Computed values

Ta3NbO10 [Cm], -1.5% biaxial strain parallel to (100)
functional: PBEsol
volume: 14 Å³ per atom